r²SCAN+rVV10 run on GeO2 (amorphous), one N2 molecule, at one cell's bottleneck, in a ring of 7 Ge and 7 O atoms, centred 2.2 Å from the nearest atom of the undisturbed glass, closest contact N to O 2.55 Å, at the transition state (remark: a learned potential made the glass) finished: net Bader charge on the molecule = -0.03 e, molecular bond distance d_mol = 1.114 Å, Δr_max of the host atoms = 0.55 Å, glass strain energy = 0.35 eV
r²SCAN+rVV10 run on ZrSiO4 (amorphous), one H2 molecule, most stable site in a single supercell, center 2.52 Å from the nearest unperturbed host atom, shortest guest–host distance d(H–O) = 2.34 Å, static (remark: a learned potential made the glass) finished: net Bader charge on the molecule = 0.01 e, molecular bond distance d_mol = 0.752 Å, Δr_max of the host atoms = 0.07 Å, glass strain energy = 0.03 eV
r²SCAN+rVV10 run on amorphous TiSi2O6, one NO molecule, at one cell's lowest site, centred 2.93 Å from the nearest atom of the undisturbed glass, closest contact N to Ti 2.46 Å, at rest (remark: a learned potential made the glass; the search can miss sites where the gas takes an electron or reacts) finished: net Bader charge on the molecule = 0.01 e, retained fraction of the free molecule's spin moment, m/m_free = 0.94, molecular bond distance d_mol = 1.160 Å, Δr_max of the host atoms = 0.07 Å, glass strain energy = 0.03 eV
r²SCAN+rVV10 run on non-crystalline SiOₓ of composition x = 1.75 (Si40O70 cell), one NH3 molecule, most stable site in a single supercell, center 2.44 Å from the nearest unperturbed host atom, shortest guest–host distance d(N–Si) = 2.13 Å, static (remark: the glass is a bond-switching model) finished: net Bader charge on the molecule = 0.05 e, maximum bond length in the molecule = 1.024 Å, Δr_max of the host atoms = 0.26 Å, glass strain energy = 0.61 eV
r²SCAN+rVV10 run on CaMgSi2O6 (amorphous), one N2 molecule, most stable site in a single supercell, center 2.26 Å from the nearest unperturbed host atom, shortest guest–host distance d(N–O) = 2.43 Å, static (remark: a learned potential made the glass) finished: net Bader charge on the molecule = -0.07 e, molecular bond distance d_mol = 1.110 Å, Δr_max of the host atoms = 0.34 Å, glass strain energy = 0.30 eV
r²SCAN+rVV10 run on amorphous SiO2 of ordinary density, built by bond switching, one HF molecule, at one cell's lowest site, centred 2.64 Å from the nearest atom of the undisturbed glass, closest contact H to O 1.75 Å, at rest (remark: the glass is a bond-switching model) finished: net Bader charge on the molecule = -0.04 e, molecular bond distance d_mol = 0.948 Å, Δr_max of the host atoms = 0.12 Å, glass strain energy = 0.06 eV
r²SCAN+rVV10 run on GeSe2 (amorphous), one N2 molecule, most stable site in a single supercell, center 3.61 Å from the nearest unperturbed host atom, shortest guest–host distance d(N–Se) = 3.53 Å, static (remark: a learned potential made the glass) finished: net Bader charge on the molecule = -0.05 e, molecular bond distance d_mol = 1.113 Å, Δr_max of the host atoms = 0.14 Å, glass strain energy = 0.01 eV
r²SCAN+rVV10 run on Al2O3 (amorphous), one triplet O2 molecule, saddle point at a single cell's diffusion bottleneck, whose center is 1.63 Å from the closest atom of the guest-free glass, closest contact d(O–Al) = 1.92 Å (remark: a learned potential made the glass; bonds of the glass change; the search can miss sites where the gas takes an electron or reacts; for the intact gas, which may also react with the glass; the gas reacts beyond the saddle; the gas is partly an ion, which semilocal DFT favours; some of the gas's spin passes to the glass; a lower path may be missing) finished: net Bader charge on the molecule = -0.78 e, retained fraction of the free molecule's spin moment, m/m_free = 0.61, molecular bond distance d_mol = 1.329 Å, Δr_max of the host atoms = 1.68 Å, glass strain energy = 2.97 eV
r²SCAN+rVV10 run on Na2Si2O5 (amorphous), one triplet O2 molecule, at one cell's bottleneck, in a ring of 2 Na, 5 Si and 7 O atoms, centred 2.02 Å from the nearest atom of the undisturbed glass, closest contact O to O 2.37 Å, at the transition state (remark: a learned potential made the glass; bonds of the glass change; the search can miss sites where the gas takes an electron or reacts; a lower path may be missing) finished: net Bader charge on the molecule = -0.17 e, retained fraction of the free molecule's spin moment, m/m_free = 0.93, molecular bond distance d_mol = 1.239 Å, Δr_max of the host atoms = 0.59 Å, glass strain energy = 0.60 eV
r²SCAN+rVV10 run on amorphous Y2Si2O7, one H2O molecule, at one cell's bottleneck, in a ring of 3 Y, 3 Si and 6 O atoms, centred 1.95 Å from the nearest atom of the undisturbed glass, closest contact H to O 1.47 Å, at the transition state (remark: a learned potential made the glass; for the intact gas, which may also react with the glass; a lower path may be missing) finished: net Bader charge on the molecule = -0.06 e, maximum bond length in the molecule = 1.002 Å, Δr_max of the host atoms = 0.40 Å, glass strain energy = 1.12 eV
r²SCAN+rVV10 run on GeS2 (amorphous), one CH4 molecule, most stable site in a single supercell, center 3.77 Å from the nearest unperturbed host atom, shortest guest–host distance d(H–S) = 3.24 Å, static (remark: a learned potential made the glass) finished: net Bader charge on the molecule = 0.00 e, maximum bond length in the molecule = 1.093 Å, Δr_max of the host atoms = 0.04 Å, glass strain energy = 0.00 eV
r²SCAN+rVV10 run on Si30B8O72 glass (a borosilicate with cation ratio B:Si = 4:15), one CO2 molecule, at one cell's bottleneck, in a ring of 7 Si, 3 B and 10 O atoms, centred 2.44 Å from the nearest atom of the undisturbed glass, closest contact C to O 2.69 Å, at the transition state (remark: the glass is a bond-switching model) finished: net Bader charge on the molecule = -0.02 e, maximum bond length in the molecule = 1.169 Å, Δr_max of the host atoms = 0.53 Å, glass strain energy = 0.19 eV
r²SCAN+rVV10 run on GeSe (amorphous), one N2 molecule, at one cell's bottleneck, in a ring of 11 Ge and 5 Se atoms, centred 1.8 Å from the nearest atom of the undisturbed glass, closest contact N to Se 2.88 Å, at the transition state (remark: a learned potential made the glass; the top is approximate, as no saddle converged) finished: net Bader charge on the molecule = -0.10 e, molecular bond distance d_mol = 1.115 Å, Δr_max of the host atoms = 1.38 Å, glass strain energy = 1.02 eV
r²SCAN+rVV10 run on amorphous Si:H at 10 at.% H concentration (cell composition H12Si108), one NH3 molecule, at one cell's bottleneck, in a ring of 16 Si atoms, centred 0.81 Å from the nearest atom of the undisturbed glass, closest contact H to H 1.64 Å, at the transition state (remark: a learned potential made the glass; for the intact gas, which may also react with the glass) finished: net Bader charge on the molecule = -0.04 e, maximum bond length in the molecule = 1.030 Å, Δr_max of the host atoms = 1.62 Å, glass strain energy = 1.63 eV
r²SCAN+rVV10 run on BPSG (Si28B6P4O75 model, Si:B:P = 14:3:2), one NH3 molecule, at one cell's bottleneck, in a ring of 9 Si, 1 B, 2 P and 12 O atoms, centred 2.25 Å from the nearest atom of the undisturbed glass, closest contact H to O 2.10 Å, at the transition state (remark: the glass is a bond-switching model; the barrier is only a lower bound for its path; a lower path may be missing) finished: net Bader charge on the molecule = 0.02 e, maximum bond length in the molecule = 1.017 Å, Δr_max of the host atoms = 0.57 Å, glass strain energy = 0.18 eV
r²SCAN+rVV10 run on SnO2 (amorphous), one N2 molecule, at one cell's bottleneck, in a ring of 6 Sn and 6 O atoms, centred 1.32 Å from the nearest atom of the undisturbed glass, closest contact N to O 2.26 Å, at the transition state (remark: a learned potential made the glass; bonds of the glass change; for the intact gas, which may also react with the glass; a lower path may be missing) finished: net Bader charge on the molecule = -0.15 e, molecular bond distance d_mol = 1.122 Å, Δr_max of the host atoms = 1.49 Å, glass strain energy = 3.20 eV, residual strain energy after gas removal = 0.10 eV